Computed values

[HSE06 ΔSCF on r²SCAN+rVV10 geometries] hydroxylated tetragonal SrTiO3(001), SrO-ended, with 3.3 OH that bridge two Sr and 3.3 lattice OH per nm², surface Sr atom (bonded to 8 O; 1.6 Å below the surface's top heavy atom; one of 8 alike) (remark: its lab check passed, but had no case like this; the real surface's full reconstruction is left out; the surface is metastable, as it has a lower form; its calibration, in a metal, may not carry over): Sr 3d5/2 XPS binding energy on the vacuum scale with single-line experimental calibration = 136.81 eV
[r²SCAN ΔSCF on r²SCAN+rVV10 geometries] gaseous bis(pentamethylcyclopentadienyl)strontium (Sr(C5Me5)2), Sr atom (bonded to 10 C), one molecule in free space (remark: its lab check passed, but lacked some of these elements; its calibration, in a metal, may not carry over): Sr 3d5/2 XPS binding energy on the vacuum scale with single-line experimental calibration = 138.75 eV